Computed values

| Formula | Case | Theory | Remark | Result |
|---|---|---|---|---|
| orthorhombic (Pca2_1) Hf0.5Zr0.5O2(001) ferroelectric capacitor with Ti-terminated TiN(111) electrodes at zero bias | 8 cation planes thick, ordered alloy, rock-salt TiN strained to fit the film, abrupt single-domain model, polarization counted from cubic fluorite, with 1/2 O removed and 1/2 F added for each outermost cation at its top interface, polarized toward the top interface | RPBE on r²SCAN+rVV10 geometries | not checked against measurements; the reference film became distorted at an interface; includes any change in the interface's reconstruction | energy change from the stoichiometric interface (relative to O2 and F2 at 0 K, uncorrected) 0.47 eV per O replaced |
| a shorted capacitor of polar (Pca21) ZrO2 (001) between W(110) electrodes | 8 cation planes thick, bcc W strained to fit the film, abrupt single-domain model, polarization counted from cubic fluorite, with 1/2 O removed and 1/2 N added for each outermost cation at its top interface, polarized toward the top interface | PBEsol with a finer k-mesh on r²SCAN+rVV10 geometries | not checked against measurements; includes any change in the interface's reconstruction | energy change from the stoichiometric interface (relative to O2 and N2 at 0 K, uncorrected) 1.80 eV per O replaced |